Calculated properties

When bismuth at the sulfur position in hexagonal GaS (sublattice concentration 1/16) is calculated with mTASK, the theoretical widest gap near the Fermi level is 1.770 eV and the theoretical gap between filled and empty levels is 0.000 eV. Measurements on undoped GaS (P63/mmc) find a band gap of 2.5 eV.
We ran HSE06 on Ba substituting for Cs in Cs2PtF4Cl2 in I4/mmm (1 in 8) and found that its theoretical widest gap near the Fermi level is 2.837 eV, its theoretical gap between filled and empty levels is 0.000 eV, its net spin moment of the cell is 1 μB and its largest spin moment on one atom is 0.152 μB.
We ran HSE06 on a neutral S vacancy (site 2 of 2) in Pb2CdS3 in Immm (30-atom cell) and found that its theoretical widest gap near the Fermi level is 0.419 eV and its theoretical gap between filled and empty levels is 0.419 eV.
When SnPb₂₀S₁₅Se₆ in Cm, #8 is calculated with r²SCAN, the theoretical widest gap near the Fermi level is 0.464 eV and the theoretical gap between filled and empty levels is 0.464 eV.
We ran HSE06 on the neutral silver vacancy (site 1 of 2) in silver tin telluride (Ag₂SnTe₃) in Cc, #9 (calculated in a cell of 36 atoms) and found that its theoretical widest gap near the Fermi level is 0.360 eV. Experiment gives undoped Ag2SnTe3 (phase not stated) a band gap of 0.08 eV (thermal gap, transport).
When gallium aluminum arsenide (GaAl₂As₃) in P3m1, #156 is calculated with r²SCAN, the theoretical widest gap near the Fermi level is 1.588 eV and the theoretical gap between filled and empty levels is 1.588 eV.
We ran AK13 on palladium at the germanium position in tetragonal Cu₂CdGeSe₄ (sublattice concentration 1/5) and found that its theoretical widest gap near the Fermi level is 0.278 eV and its theoretical gap between filled and empty levels is 0.000 eV. When undoped Cu2CdGeSe4 (α, stannite type, I-42m) is measured, the band gap is 1.2 eV.
When the neutral fluorine vacancy in CsSnF₂Br in Cm, #8 (calculated in a cell of 35 atoms) is calculated with PBEsol, the theoretical widest gap near the Fermi level is 1.694 eV and the theoretical gap between filled and empty levels is 0.778 eV.
We ran PBEsol on the neutral rubidium vacancy in rubidium calcium magnesium antimonide (Rb₂CaMgSb₂) in P4̄m2, #115 (calculated in a cell of 24 atoms) (remark: doubtful: the moment doesn't fit the electron count, so bands are partly filled on this k-mesh) and found that its theoretical widest gap near the Fermi level is 1.218 eV and its theoretical gap between filled and empty levels is 0.000 eV.
We ran HSE06 on a neutral hydrogen interstitial in lithium osmium chloride (LiOsCl₆) in C2/m, #12 (calculated in a cell of 32 atoms) and found that its theoretical widest gap near the Fermi level is 0.421 eV, its theoretical gap between filled and empty levels is 0.356 eV, its net spin moment of the cell is 1 μB and its largest spin moment on one atom is 1.873 μB.
We ran r²SCAN on Zn substituting for Cu in K2CuNbS4 in Fddd (1 in 4) and found that its theoretical widest gap near the Fermi level is 1.976 eV and its theoretical gap between filled and empty levels is 0.000 eV.
We ran HISS on the neutral oxygen vacancy (site 2 of 2) in scandium cobalt tin oxide (Sc₂CoSnO₆) in R3, #146 (calculated in a cell of 40 atoms) and found that its theoretical widest gap near the Fermi level is 3.432 eV, its theoretical gap between filled and empty levels is 3.432 eV, its net spin moment of the cell is 12 μB and its largest spin moment on one atom is 2.708 μB.
When iodine at the tellurium position in Ba₅Bi₂OTe in P4/mmm, #123 (sublattice concentration 1/4) is calculated with r2SCAN+SOC, the theoretical widest gap near the Fermi level is 0.211 eV and the theoretical gap between filled and empty levels is 0.000 eV.
We ran CAM-B3LYP on Pb substituting for Sr (site 2 of 2) in Ba3Sr4O7 in Immm (1 in 8) and found that its theoretical widest gap near the Fermi level is 6.755 eV and its theoretical gap between filled and empty levels is 6.755 eV.
When zirconium rhodium arsenide (ZrRhAs) in F4̄3m, #216 is calculated with PBEsol, the theoretical widest gap near the Fermi level is 1.327 eV and the theoretical gap between filled and empty levels is 1.327 eV.
When Ta substituting for Ti (site 2 of 3) in HfTi3O8 in Cm (1 in 9) is calculated with LDA, the theoretical widest gap near the Fermi level is 2.431 eV and the theoretical gap between filled and empty levels is 0.000 eV.
We ran HISS on a neutral phosphorus antisite on the vanadium site in ZnPVO₅ in C2/c, #15 (calculated in a cell of 32 atoms) (remark: doubtful: the cell's symmetry or starting geometry may have kept it from a lower structure) and found that its theoretical widest gap near the Fermi level is 2.868 eV and its theoretical gap between filled and empty levels is 2.868 eV.
We ran HSE06 on arsenic at the bismuth position (site 1 of 2) in monoclinic BaBiO₃ in C2/m, #12 (12.5% As doping) and found that its theoretical widest gap near the Fermi level is 0.970 eV and its theoretical gap between filled and empty levels is 0.970 eV.
We ran HSE06 on gallium at the magnesium position in barium magnesium hydride (BaMgH₄) in Cmcm, #63 (sublattice concentration 1/8) and found that its theoretical widest gap near the Fermi level is 2.469 eV and its theoretical gap between filled and empty levels is 0.000 eV.
We ran DD-RSH-CAM on indium aluminum antimonide (InAl₄Sb₅) in I4̄m2, #119 and found that its theoretical widest gap near the Fermi level is 1.595 eV and its theoretical gap between filled and empty levels is 1.595 eV.
When a neutral F vacancy (site 1 of 6) in CaSb2F12 in C2 (45-atom cell) is calculated with rVV10, the theoretical widest gap near the Fermi level is 2.225 eV and the theoretical gap between filled and empty levels is 0.570 eV.
We ran B3LYP on AgNCO in R3̄, #148 and found that its theoretical widest gap near the Fermi level is 4.582 eV and its theoretical gap between filled and empty levels is 4.582 eV.
When a neutral Li interstitial in hexagonal LaH3O3 in P63/m (28-atom cell) is calculated with HSE06, the theoretical widest gap near the Fermi level is 3.951 eV, the theoretical gap between filled and empty levels is 0.894 eV, the net spin moment of the cell is 1 μB and the largest spin moment on one atom is 0.025 μB.
We ran mTASK on silicon at the arsenic position (site 4 of 4) in Ga₇AlP₄As₄ in P3m1, #156 (sublattice concentration 1/12) and found that its theoretical widest gap near the Fermi level is 1.539 eV and its theoretical gap between filled and empty levels is 0.000 eV.